| Crystal | Symmetry | System | Functional | Remark | Formation enthalpy [eV] |
|---|---|---|---|---|---|
| Ag10Cu2Sn3Sb | Pm | V_Ag (q = 0) center (site 6 of 10), relative to the pure elements, supercell of 32 atoms | PBEsol | - | 0.44 |
| scheelite SrWO4 | I41/a | neutral O vacancy, 24-atom cell, from the pure elements | PBE | - | 5.38 |
| Nb2W3 | I4/mmm | V_W (q = 0) center (next to 8 W), in the tungsten-rich limit, using a cell of 25 atoms | rev-vdW-DF2 | doubtful: it includes the strain energy of another functional's geometry | 4.72 |
| MgCoGeO4 | Imma | neutral Ge vacancy, 28-atom cell, from the pure elements | r²SCAN | doubtful: it includes the strain energy of another functional's geometry | 5.52 |
| Ge3SiO8 | P2/m | V_Ge (q = 0) center (site 2 of 2), relative to the pure elements, supercell of 48 atoms | r²SCAN | - | 12.42 |
| Ge3Si2C | Cm | neutral C vacancy (next to 1 Ge and 3 Si), 36-atom cell, from the pure elements | PBE | doubtful: it includes the strain energy of another functional's geometry | -0.86 |
| La2CCl | R-3m | neutral Cl vacancy, 28-atom cell, from the pure elements | PBEsol | - | 4.33 |
| Ti3Hf2C2N3 | R3m | neutral Ti vacancy (site 3 of 3), 40-atom cell, from the pure elements | PBE | - | 6.23 |
| TaWMoP3 | P3m1 | V_Mo (q = 0) center, relative to the pure elements, supercell of 24 atoms | LDA | - | 2.50 |
| niobium disilicide | P3212 | V_Nb (q = 0) center, in the niobium-rich limit, using a cell of 27 atoms | SevenNet-l3i5 (machine-learned potential) | - | 3.45 |
| RhIrO4 | Cmmm | V_Ir (q = 0) center, relative to the pure elements, supercell of 24 atoms | MACE-MPA-0 (machine-learned potential) | - | 4.15 |
| C15 ZrZn2 | Fd-3m | V_Zr (q = 0) center, in the zirconium-rich limit, using a cell of 24 atoms | PBEsol | - | 1.84 |